| compound | space group | system | theory | result |
|---|---|---|---|---|
| MgRh2Si | Cmcm | neutral Mg vacancy, 24-atom cell, from the pure elements | PET-OMAD-S (machine-learned potential) | E_form 2.6 eV |
| TiS3 | P21/m, monoclinic | substitutional La impurity at the Ti site, 1 in 8 | DFT-LDA | total spin moment m_s of the cell 0.957 Bohr magnetons; maximum atom-resolved spin moment 0.083 Bohr magnetons |
| BaRhIrSn2 | P4/nmm, tetragonal | (100)-oriented surface, 6.9 Å film | DFT (PBEsol) | WF 3.6 eV |
| InGa5Sb6 | P2, monoclinic | substitutional Ti impurity at the Ga site (site 2 of 3), 1 in 10 | r2SCAN meta-GGA | a-axis lattice constant 6.195 Å; unit-cell edge length b 6.287 Å; c-axis length 9.787 Å; average of the 4 shortest interatomic distances from the doping site 2.719 Å; relative change in volume per atom 1.057 % |
| Rb2NaAs | P63/mmc, hexagonal | - | DFT (PBEsol) | cell volume per atom 35 Å³/atom |
| Tc2P3 | C2/m, monoclinic | neutral C in an interstitial position, 30-atom cell | DFT (PBEsol) | DOS near E_F (about ±0.4 eV) 0.319 states/eV per atom |
| Ti6VRh5 | C2/m, monoclinic | - | HSE12s | DOS near E_F (about ±0.4 eV) 0.547 states/eV per atom |
| Pd2Ni5 | R-3m, rhombohedral | - | MS-B86bl | DOS near E_F (about ±0.4 eV) 1.103 states/eV per atom; spin polarisation of the electronic states near the Fermi level -67.26 %; maximum atom-resolved spin moment 0.833 Bohr magnetons |